First-principles data

r2SCAN+rVV10 predicts that a top Si atom (originally bonded to 4 O) carrying 2 OCH3 (the surface has 2 H on its O atoms) on a-SiO2, 1.4 free OH per square nanometre (lateral cell area of 1.45 nm²) (remark: another bridge of the slab opens too; one patch of a glass that a learned potential made; the site is in a strained three-membered ring; the surface is metastable, as it has a lower form) has a Bader charge on Si of 3.34 e, a total net charge on the ligands (Bader) of -1.62 e, an outward relaxation of the Si atom of 0.68 Å, a length of the shortest bond between Si and a surface atom of 1.63 Å and a no. of Si-surface bonds left of 2.

HSE06 on r2SCAN geometries predicts that a Zn atom (bonded to 4 O; 3.76 Å from the defect) at interstitial H (charge -1; as H on metal; nearest metals In at 1.9 Å, In at 1.9 Å, Ga at 2.8 Å, Ga at 2.8 Å and Zn at 3.2 Å) in non-crystalline InGaZnO4 (remark: such values missed their lab check; a learned potential made the glass; usually not the lowest form at this charge; includes a lasting rearrangement of the glass) has a QCC C_Q for Zn-67 of 33.8 MHz.